Calculated properties

* CsTe2O6 in No. 166: r2SCAN, averaged at 300 K avg. m_h* 0.71 m0
* PbHfS3 in Pnma: r2SCAN+rVV10, averaged at 300 K avg. m_h* 1.00 m0
* tetragonal bismuth oxybromide: r2SCAN+D4, averaged at 300 K avg. m_h* 1.24 m0
* ordered In0.5Ga2.5BO6 in No. 11: r2SCAN, averaged at 300 K avg. m_h* 5.01 m0
* GaBaSbO in No. 160: r2SCAN, averaged at 300 K avg. m_h* 0.43 m0
* Sn3SrS4 in No. 160: r2SCAN+rVV10, averaged at 300 K avg. m_h* 0.34 m0
* BaLiAs in No. 187: r2SCAN+rVV10, averaged at 300 K avg. m_h* 0.28 m0
* Cu2SiSe3 in Cc: a calculation of effective masses (r2SCAN on HSE06's structure, without spin-orbit coupling) avg. m_h* 0.73 m0, electron density-of-states effective mass 0.14 m0, m*_e along the lightest axis 0.12 m0, m*_e along the heaviest axis 0.18 m0, vertical energy gap from the conduction band edge to the next band up 0.88 eV, density of states effective mass of holes m_dh 1.65 m0
* Zn2YSbO6 in No. 146: a calculation of effective masses (r2SCAN on HSE06's structure, without spin-orbit coupling) avg. m_h* 6.17 m0, electron density-of-states effective mass 0.33 m0, m*_e along the lightest axis 0.33 m0, m*_e along the heaviest axis 0.35 m0, vertical energy gap from the conduction band edge to the next band up 3.54 eV, density of states effective mass of holes m_dh 11.80 m0
* ordered In0.25Ga0.5Al0.25Sb in No. 31: r2SCAN+rVV10, averaged at 300 K avg. m_h* 0.32 m0
* MgPH in No. 40: r2SCAN, averaged at 300 K avg. m_h* 0.58 m0
* RbTaS3 in P63mc: r2SCAN+rVV10, averaged at 300 K avg. m_h* 1.02 m0